DFT results

MACE-MPA-0 (machine-learned potential) gives BaSrZn2O2S2 (space group P3m1) a VRH shear modulus G of 25.98 GPa, an isotropic Young's modulus in the Voigt–Reuss–Hill (VRH) scheme of 67.58 GPa, an elastic constant C11 of 92.11 GPa, an elastic constant C12 of 41.31 GPa, an elastic constant C13 of 38.97 GPa and an elastic constant C33 of 86.02 GPa. DFT (PBEsol) predicts that TlPS3 (space group Immm) has a VRH shear modulus G of 10.61 GPa, an isotropic Young's modulus in the Voigt–Reuss–Hill (VRH) scheme of 26.63 GPa, a Voigt-Reuss-Hill Poisson ratio ν_VRH of 0.255, a speed of sound (longitudinal, polycrystalline) of 2.630 km s⁻¹ and an aggregate shear-wave velocity VS of 1.507 km s⁻¹. PET-OMat-S (machine-learned potential) predicts that ZnAu2Al (space group P63/mmc) has a VRH shear modulus G of 23.15 GPa, an isotropic Young's modulus in the Voigt–Reuss–Hill (VRH) scheme of 64.83 GPa, an elastic constant C11 of 163.0 GPa, an elastic constant C12 of 85.06 GPa, an elastic constant C13 of 90.63 GPa and an elastic constant C33 of 123.8 GPa. PET-OMAD-S (machine-learned potential) gives YAgIn₅ (space group P4/mmm, no. 123) a VRH shear modulus G of 15.58 GPa, an isotropic Young's modulus in the Voigt–Reuss–Hill (VRH) scheme of 42.89 GPa, an elastic constant C11 of 80.11 GPa, an elastic constant C12 of 36.49 GPa, an elastic constant C13 of 52.88 GPa and an elastic constant C33 of 78.67 GPa. Stillinger-Weber (force field) predicts that Hg4Zn4Se5S3 (space group P1) has a VRH shear modulus G of 25.95 GPa, an isotropic Young's modulus in the Voigt–Reuss–Hill (VRH) scheme of 68.96 GPa, a highest Γ-point phonon frequency of the simulation cell of 432.1 cm^-1, a HgZnS₂–HgZnSe₂ mixing energy (Pna21 endmembers as reference) of 2.038 meV per atom, a Voigt-Reuss-Hill Poisson ratio ν_VRH of 0.329 and a speed of sound (longitudinal, polycrystalline) of 3.907 km s⁻¹. MACE-MPA-0 (machine-learned potential) gives Cd₃Mg₅S₆Se₂ (space group P3m1, no. 156) a VRH shear modulus G of 15.75 GPa, an isotropic Young's modulus in the Voigt–Reuss–Hill (VRH) scheme of 42.81 GPa, an elastic constant C11 of 73.72 GPa, an elastic constant C12 of 44.32 GPa, an elastic constant C13 of 34.53 GPa and an elastic constant C33 of 80.47 GPa. PET-OMat-S (machine-learned potential) predicts that Zr4Sc2C3 (space group C2/m) has a VRH shear modulus G of 47.01 GPa, an isotropic Young's modulus in the Voigt–Reuss–Hill (VRH) scheme of 122.5 GPa, a highest Γ-point phonon frequency of the simulation cell of 564.1 cm^-1, a Sc₂C–Zr₂C mixing energy (R3̄m endmembers as reference) of 0.715 meV per atom, a Voigt-Reuss-Hill Poisson ratio ν_VRH of 0.302 and a speed of sound (longitudinal, polycrystalline) of 5.645 km s⁻¹. PET-OMat-S (machine-learned potential) predicts that Ti2Ni2InSb (space group I-42d) has a VRH shear modulus G of 62.75 GPa, an isotropic Young's modulus in the Voigt–Reuss–Hill (VRH) scheme of 160.2 GPa, an elastic constant C11 of 209.0 GPa, an elastic constant C12 of 74.31 GPa, an elastic constant C13 of 74.68 GPa and an elastic constant C33 of 207.9 GPa. PET-OMat-S (machine-learned potential) gives Ti₂Pd₂Au₂InAl (space group P4̄m2, no. 115) a VRH shear modulus G of 31.37 GPa, an isotropic Young's modulus in the Voigt–Reuss–Hill (VRH) scheme of 87.27 GPa, an elastic constant C11 of 197.2 GPa, an elastic constant C12 of 76.02 GPa, an elastic constant C13 of 126.5 GPa and an elastic constant C33 of 147.3 GPa. PET-OMat-S (machine-learned potential) predicts that Be₂Cd₃Te₅ (space group I4̄m2, no. 119) has a VRH shear modulus G of 18.65 GPa, an isotropic Young's modulus in the Voigt–Reuss–Hill (VRH) scheme of 48.83 GPa, an elastic constant C11 of 69.44 GPa, an elastic constant C12 of 20.66 GPa, an elastic constant C13 of 35.10 GPa and an elastic constant C33 of 64.65 GPa. SevenNet-l3i5+D3(BJ) (machine-learned potential) gives CsRbP₂F₈ (space group C2, no. 5) a VRH shear modulus G of 3.53 GPa, an isotropic Young's modulus in the Voigt–Reuss–Hill (VRH) scheme of 9.86 GPa, a Voigt-Reuss-Hill Poisson ratio ν_VRH of 0.397, a speed of sound (longitudinal, polycrystalline) of 2.609 km s⁻¹, an aggregate shear-wave velocity VS of 1.078 km s⁻¹ and a Debye temperature ΘD from the average sound velocity of 134.5 K. PET-MAD-S 1.6 (machine-learned potential) predicts that SrMg2H6 (space group P-31m) has a VRH shear modulus G of 21.55 GPa, an isotropic Young's modulus in the Voigt–Reuss–Hill (VRH) scheme of 54.73 GPa, an elastic constant C11 of 80.82 GPa, an elastic constant C12 of 27.86 GPa, an elastic constant C13 of 25.06 GPa and an elastic constant C33 of 49.80 GPa.